TASK predicts that V_O with added S near the a-SiO2/a-InGaZnO4 interface (0.3 Å into the a-SiO2 from interface 1) (remark: one site in one model; one charge is only metastable; includes a wider rearrangement of the stack; its depth differs with its charge; the same calculation in HSE06 missed its lab check) has an ε(+3/+2) − E_VBM, a-InGaZnO4 of -0.82 eV.